* alpha-molybdenum disilicide, palladium substitutional on molybdenum: DFT-PBEsol (remark: not checked against measurements) lowest principal elastic dipole moment (positive sign: defect expands the lattice) 1.0 eV, intermediate eigenvalue of the elastic dipole tensor (positive for lattice expansion) 3.9 eV, largest eigenvalue of the defect force-dipole tensor (positive when the defect expands the lattice) 3.9 eV
* theta-alumina, vacancy on the aluminum sublattice complexed with a nitrogen substitutional on oxygen, most favourable atomic arrangement for each defect charge: DD-r2SCAN (remark: the supercell may bias an open shell's anisotropy; not checked against measurements) algebraically smallest eigenvalue of Pij, the elastic dipole tensor, in the -2 charge state with EF at the valence-band edge (positive if the crystal expands) -14.8 eV, intermediate principal component of the defect elastic dipole in charge state -2, Fermi energy at the valence-band maximum, positive for a defect that expands the host 3.1 eV, elastic dipole tensor, max. principal value (q = -2, EF at VBM, > 0 for expansion) 9.0 eV
* hexagonal gallium nitride, cadmium substitutional on gallium, most favourable atomic arrangement for each defect charge: hybrid DFT (HSE06) (remark: not checked against measurements) algebraically smallest eigenvalue of Pij, the elastic dipole tensor, in the -1 charge state with EF at the valence-band edge (positive if the crystal expands) 10.0 eV, intermediate principal component of the defect elastic dipole in charge state -1, Fermi energy at the valence-band maximum, positive for a defect that expands the host 10.0 eV, elastic dipole tensor, max. principal value (q = -1, EF at VBM, > 0 for expansion) 12.1 eV
* wurtzite AlN (P63mc), Si on Al's site next to interstitial N, in its lowest form at each charge: hybrid DFT (HSE06) (remark: not checked against measurements) minimum principal component of the elastic dipole tensor for q = 0 (positive = expansive) 3.6 eV, intermediate principal elastic dipole component, charge 0 (sign convention: positive = expansive) 3.8 eV, largest eigenvalue of the defect force-dipole tensor at charge 0 (positive when the defect expands the lattice) 20.8 eV
* monoclinic hafnium oxide, hydrogen interstitial defect, most favourable atomic arrangement for each defect charge: DFT (r2SCAN) (remark: not checked against measurements) algebraically smallest eigenvalue of Pij, the elastic dipole tensor, in the -1 charge state with EF at the valence-band edge (positive if the crystal expands) -1.7 eV, intermediate principal component of the defect elastic dipole in charge state -1, Fermi energy at the valence-band maximum, positive for a defect that expands the host 3.5 eV, elastic dipole tensor, max. principal value (q = -1, EF at VBM, > 0 for expansion) 9.3 eV
* rutile germanium dioxide (P42/mnm), gallium interstitial defect, ground-state configuration along the migration path: DFT-PBEsol (remark: a rival form or path lies close; not checked against measurements) algebraically smallest eigenvalue of Pij, the elastic dipole tensor, in the +3 charge state with EF at the valence-band edge (positive if the crystal expands) 21.0 eV, intermediate principal component of the defect elastic dipole in charge state +3, Fermi energy at the valence-band maximum, positive for a defect that expands the host 21.7 eV, elastic dipole tensor, max. principal value (q = +3, EF at VBM, > 0 for expansion) 39.5 eV
* bixbyite indium oxide (Ia-3), nitrogen interstitial defect, most favourable atomic arrangement for each defect charge: DD-r2SCAN (remark: not checked against measurements) algebraically smallest eigenvalue of Pij, the elastic dipole tensor, in the +3 charge state with EF at the valence-band edge (positive if the crystal expands) 16.8 eV, intermediate principal component of the defect elastic dipole in charge state +3, Fermi energy at the valence-band maximum, positive for a defect that expands the host 19.1 eV, elastic dipole tensor, max. principal value (q = +3, EF at VBM, > 0 for expansion) 21.2 eV
* sinoite (disilicon dinitride oxide), aluminum substitutional on silicon, most favourable atomic arrangement for each defect charge: hybrid DFT (HSE06) (remark: the supercell may bias an open shell's anisotropy; not checked against measurements) algebraically smallest eigenvalue of Pij, the elastic dipole tensor, in the +1 charge state with EF at the valence-band edge (positive if the crystal expands) 2.5 eV, intermediate principal component of the defect elastic dipole in charge state +1, Fermi energy at the valence-band maximum, positive for a defect that expands the host 3.8 eV, elastic dipole tensor, max. principal value (q = +1, EF at VBM, > 0 for expansion) 7.3 eV
* β-silicon nitride (P63/m), selenium substitutional on nitrogen, most favourable atomic arrangement for each defect charge: DFT (r2SCAN) (remark: a doubtful state; not checked against measurements) algebraically smallest eigenvalue of Pij, the elastic dipole tensor, in the -1 charge state with EF at the valence-band edge (positive if the crystal expands) 10.3 eV, intermediate principal component of the defect elastic dipole in charge state -1, Fermi energy at the valence-band maximum, positive for a defect that expands the host 21.0 eV, elastic dipole tensor, max. principal value (q = -1, EF at VBM, > 0 for expansion) 31.1 eV
* diamond cubic silicon, sodium interstitial defect complexed with a substitutional aluminum dopant, most favourable atomic arrangement for each defect charge: hybrid DFT (HSE06) minimum principal component of the elastic dipole tensor for q = 0 (positive = expansive) 11.1 eV, intermediate principal elastic dipole component, charge 0 (sign convention: positive = expansive) 11.1 eV, largest eigenvalue of the defect force-dipole tensor at charge 0 (positive when the defect expands the lattice) 12.3 eV
* 3C-silicon carbide, gold interstitial defect, ground-state configuration along the migration path: DFT (r2SCAN) (remark: not checked against measurements) algebraically smallest eigenvalue of Pij, the elastic dipole tensor, in the +1 charge state with EF at the valence-band edge (positive if the crystal expands) 24.5 eV, intermediate principal component of the defect elastic dipole in charge state +1, Fermi energy at the valence-band maximum, positive for a defect that expands the host 25.3 eV, elastic dipole tensor, max. principal value (q = +1, EF at VBM, > 0 for expansion) 25.9 eV
* InGaZnO4 (IGZO) (P2/m), gold substitutional on gallium, cation-ordered structure, lowest-energy configuration for each charge state: DFT (r2SCAN) (remark: not checked against measurements) minimum principal component of the elastic dipole tensor for q = 0 (positive = expansive) 6.2 eV, intermediate principal elastic dipole component, charge 0 (sign convention: positive = expansive) 8.5 eV, largest eigenvalue of the defect force-dipole tensor at charge 0 (positive when the defect expands the lattice) 15.5 eV
* diamond-cubic germanium, substitutional ruthenium dopant, most favourable atomic arrangement for each defect charge: DFT (r2SCAN) algebraically smallest eigenvalue of Pij, the elastic dipole tensor, in the -1 charge state with EF at the valence-band edge (positive if the crystal expands) -1.7 eV, intermediate principal component of the defect elastic dipole in charge state -1, Fermi energy at the valence-band maximum, positive for a defect that expands the host -1.0 eV, elastic dipole tensor, max. principal value (q = -1, EF at VBM, > 0 for expansion) 1.6 eV
* ZrSiO4 (zirconium silicate) (I41/amd), arsenic interstitial defect, ground-state configuration along the migration path: DFT (r2SCAN) (remark: a rival form or path lies close; not checked against measurements) algebraically smallest eigenvalue of Pij, the elastic dipole tensor, in the -1 charge state with EF at the valence-band edge (positive if the crystal expands) 17.7 eV, intermediate principal component of the defect elastic dipole in charge state -1, Fermi energy at the valence-band maximum, positive for a defect that expands the host 21.4 eV, elastic dipole tensor, max. principal value (q = -1, EF at VBM, > 0 for expansion) 26.6 eV
* baddeleyite (zirconia), calcium substitutional on zirconium, most favourable atomic arrangement for each defect charge: hybrid DFT (HSE06) (remark: not checked against measurements) algebraically smallest eigenvalue of Pij, the elastic dipole tensor, in the -2 charge state with EF at the valence-band edge (positive if the crystal expands) 4.4 eV, intermediate principal component of the defect elastic dipole in charge state -2, Fermi energy at the valence-band maximum, positive for a defect that expands the host 9.8 eV, elastic dipole tensor, max. principal value (q = -2, EF at VBM, > 0 for expansion) 16.9 eV
* HfZrO4 (HZO) (Pc), silicon substitutional on hafnium complexed with a carbon substitutional on oxygen, ordered alloy, ground-state structure in each charge state: hybrid DFT (HSE06) (remark: the supercell may bias an open shell's anisotropy; not checked against measurements) algebraically smallest eigenvalue of Pij, the elastic dipole tensor, in the +1 charge state with EF at the valence-band edge (positive if the crystal expands) -0.5 eV, intermediate principal component of the defect elastic dipole in charge state +1, Fermi energy at the valence-band maximum, positive for a defect that expands the host 3.2 eV, elastic dipole tensor, max. principal value (q = +1, EF at VBM, > 0 for expansion) 13.2 eV